## Cs5P2I2 [Cmce]
r2SCAN+rVV10 results
magnetic moment: 0.11 μB per atom